First-principles data

| Crystal | Symmetry | System | Method | Remark | Result |
|---|---|---|---|---|---|
| alpha-quartz silicon dioxide | #154 | substitutional platinum on the silicon site, q = +1, S = 1/2, approximately C2 symmetry | DD-PBE0 on HSE06 geometries | the ground state is unsure | net spin on all the O atoms 0.60 electrons; net spin on all the Pt atoms 0.40 electrons; net spin on all the Si atoms 0.00 electrons |
| wurtzite zinc(II) oxide | - | vacancy on the zinc sublattice adjacent to substitutional tin on the zinc site, +2 charge state, spin-1, near-Cs symmetry | r²SCAN on HSE06 geometries | - | net spin on all the O atoms 1.83 electrons; net spin on all the Sn atoms 0.00 electrons; net spin on all the Zn atoms 0.17 electrons |